First-principles data

HfO2 (Pca21), Sc–vacancy defect pair (Sc_Hf–V_O), charge +2, spin 1/2, on the O site with 3 Hf at a mean 2.10 Å, about C1 symmetry, nucleus: Hf with 7 O at 2.09 to 2.20 Å, 2.15 Å from the atom with the most spin
functional: HSE
remark: the electron may be partly the host's own; the isotropic part lacks core polarization
¹⁷⁷Hf Fermi contact hyperfine interaction: -19.8 MHz
dipolar ¹⁷⁷Hf hyperfine coupling constant T (A∥ = a_iso + 2T): -0.80 MHz